Simulation summary

When interstitial Ni in gamma-InSe in R3m is calculated with DD-RSH-CAM (remark: a lower state may be missing; a further charge may be stable; this method missed its lab check), the q_max (stable charge states) is 2 e and the lower end of the stable charge-state range is 0.00 e.

When an unsupported (0001) nanosheet of 2 cation layers taken from the wurtzite polymorph of AlN (P6_3mc) (adsorption of OH⁻ at the positive polar face and H⁺ at the opposite face, each at an areal density of 3 per 33 Å², 2×2 cell) is calculated with r2SCAN+rVV10 (remark: the same calculation in HSE06 missed its lab check; it may have no barrier to the lower form; sensitive to the arrangement of H; only metastable; the k-mesh can miss a band edge), the ionization energy from the bulk VBM at the positive polar surface is 6.97 eV and the bulk-based ionization potential (IP) of the negative polar face is 4.84 eV.

We ran DFT (PBEsol) on the band of the wag of SH2 bonded to Zn (mixed with the rock of SH2 bonded to Zn; the lower in wavenumber of 2 such; 2 modes per cell) at the reacting site before the step S-H* + HfCl4 → S-HfCl3* + HCl on zincblende ZnS(110) surface with one H2S adsorbed per surface Zn atom and 1/3 of the molecules dissociated to SH + H (lateral cell size 1.2 nm²) (remark: not checked against measurements; rough, from few k-points) and found that its absolute IR intensity A per cell (E ∥ surface, both directions summed) is 52 km/mol.

When a single Pd adatom on two layers of pseudomorphic Pd on W(110) is calculated with transition-state theory on r2SCAN+rVV10 (remark: not checked against measurements; the added element's arrangement is assumed; the prefactor is assumed, and may be tenfold off), the surface exchange rate per path for the adatom at 25 °C is 0.0013 s⁻¹, the surface exchange rate per path for the adatom at 100 °C is 1.6 s⁻¹, the surface exchange rate per path for the adatom at 250 °C is 5200 s⁻¹ and the surface exchange rate per path for the adatom at 400 °C is 460000 s⁻¹.

When the equilibrium [Ge(OH)5]⁻ + C4H6O5 ⇌ [Ge(C4H4O5)(OH)3]⁻ + 2 H2O in aqueous solution (ligand, in any protonation state: L-malate) is calculated with PBE0-D3(BJ)/SMD//B3LYP-D4 with 12 explicit outer waters (remark: not checked against measurements, and ωB97M-V/SMD's mean absolute error on binding constants is 2.5 log units), the base-10 logarithm of the equilibrium constant at 25 °C is 8.6.

When the reaction O-H* + O-Pd(acac)* → (O)2Pd* + Hacac (later ligand exchange; following O-H* + Pd(acac)2 → O-Pd(acac)* + Hacac; the grafted Pd is bonded to one O and one OH of the surface) on amorphous SiO2 with 4.1 OH per nm² (1.45 nm² cell) is calculated with HSE06-D3(BJ)//r2SCAN+rVV10 (remark: one patch of a glass that a learned potential made; the initial surface has a lower form), the calculated band gap of the thin slab before the reaction step (surface states included) is 4.12 eV, the slab HOMO energy vs. vacuum before reaction is -6.74 eV and the energy of the slab's lowest unoccupied state relative to the vacuum level before reaction is -2.62 eV.

We ran optB88-vdW//rev-vdW-DF2 on adsorbed SiH3 on the Si-terminated (110) surface of Mo3Si at a preadsorbed Si coverage of 14.8 atoms nm⁻² (simulation cell of 1.35 nm² in the surface plane) (remark: the same calculation in rev-vdW-DF2 missed its lab check on clean surfaces; the surface itself rearranges; the layer has a lower arrangement that the search missed) and found that its formation energy with SiH4(g) and H2(g) as reference states is -0.55 eV and its adsorption energy relative to that on the clean surface (positive = destabilized) is 0.43 eV.

We ran TASK on r2SCAN geometries on 3C-SiC (F-43m) with S on 3.12% of the C sites (1.5×10²¹ cm⁻³) (periodic array of neutral dopants, at the undoped r2SCAN lattice, no spin-orbit coupling) (remark: the same calculation in HSE06 missed its lab check) and found that its calculated shift in bandgap energy from the undoped to the doped crystal (host-like band edges) is -0.124 eV.